First-principles data

compound; symmetry; theory; result
Rb₄IrO₄; I4/m, tetragonal; r²SCAN shifted to the HSE06 gap; "refractive index at 589 nm (E ⊥ c) 2.06; index of refraction for c-polarized light (589 nm) 1.78"
FeSe4O10; Pnc2; r²SCAN+U shifted to the HSE06 gap; "index of refraction for a-polarized light (589 nm) 1.02; index of refraction for b-polarized light (589 nm) 1.81; index of refraction for c-polarized light (589 nm) 1.90"
CaBi₂SnO₆; R3, rhombohedral; r²SCAN shifted to the HSE06 gap + spin-orbit coupling; "refractive index at 589 nm (E ⊥ c) 2.38; index of refraction for c-polarized light (589 nm) 2.31"
MnAl₂Se₂S₂; C2, monoclinic; r²SCAN shifted to the HSE06 gap; "refractive index at 589 nm for light polarized at 3° to b 2.29; refractive index for 589 nm light polarised at an angle of 17° to the a-axis 2.30; n (λ = 589 nm, E at 60° to c) 2.32"
AgCuCrF₆; C2/c, monoclinic; r²SCAN+U shifted to the HSE06 gap; "n (λ = 589 nm, E at 44° to c) 1.57; index of refraction for b-polarized light (589 nm) 1.66; refractive index for 589 nm light polarised at an angle of 45° to the a-axis 1.68"
C₅H₅ClN₄; Cmce, orthorhombic; r²SCAN+rVV10 shifted to the HSE06 gap; "index of refraction for a-polarized light (589 nm) 1.51; index of refraction for b-polarized light (589 nm) 1.90; index of refraction for c-polarized light (589 nm) 1.95"
GaIrS; Pmn2₁, orthorhombic; r²SCAN shifted to the HSE06 gap; "index of refraction for a-polarized light (589 nm) 4.71; index of refraction for b-polarized light (589 nm) 4.56; index of refraction for c-polarized light (589 nm) 4.21"
Sr₂HgIrO₆; R-3, rhombohedral; r²SCAN shifted to the HSE06 gap; "refractive index at 589 nm (E ⊥ c) 3.52; index of refraction for c-polarized light (589 nm) 3.44"
RbGeIBr₂; P2₁/m, monoclinic; r²SCAN+rVV10 shifted to the HSE06 gap; "refractive index approximately perpendicular to (001) at a wavelength of 589 nm 1.98; index of refraction for b-polarized light (589 nm) 2.07; refractive index for 589 nm light polarised at an angle of 4° to the a-axis 2.33"
KTl₂In₃Br₆; C2/m, monoclinic; r²SCAN+rVV10 shifted to the HSE06 gap; "refractive index approximately perpendicular to (001) at a wavelength of 589 nm 2.44; refractive index for 589 nm light polarised at an angle of 4° to the a-axis 2.52; index of refraction for b-polarized light (589 nm) 2.63"
Sr₂PbPuO₆; P2₁/c, monoclinic; r²SCAN shifted to the HSE06 gap; "refractive index for 589 nm light polarised at an angle of 16° to the a-axis 2.55; index of refraction for b-polarized light (589 nm) 2.63; n (λ = 589 nm, E at 51° to c) 2.75"
Ca₂PuBr₆; R-3, rhombohedral; r²SCAN+rVV10 shifted to the HSE06 gap; "refractive index at 589 nm (E ⊥ c) 1.77; index of refraction for c-polarized light (589 nm) 1.41"